Rh8Co (I4/mmm), at 4 GPa
functional: PBEsol
DOS within ~0.2 eV of EF: 1.401 states/eV per atom
spin polarization near the Fermi level: 5.48 %

monoclinic HfMnSe4 (C2/m, monoclinic)
functional: r²SCAN+rVV10
DOS within ~0.2 eV of EF: 0.227 states/eV per atom
spin polarization near the Fermi level: 65.62 %
polycrystalline shear modulus in the Voigt-Reuss-Hill approximation: 18.82 GPa
E_VRH: 47.44 GPa
largest single-site spin moment (m_max): 3.453 μB
Poisson's ratio (Voigt–Reuss–Hill average): 0.261

L21 GdAg2In, under +6.75% shear between [110] and [001]
functional: PBEsol
DOS within ~0.2 eV of EF: 0.426 states/eV per atom
⟨vF⟩: 5.989 10⁵ m/s
spin polarization near the Fermi level: -22.68 %
largest single-site spin moment (m_max): 7.010 μB
elastic strain energy: 12.92 meV atom⁻¹
shear stress: 2.963 GPa

Ca2SrCuO4 (Cmmm), on the lattice of Ca2CdCuO4
functional: TPSS
DOS within ~0.2 eV of EF: 0.153 states/eV per atom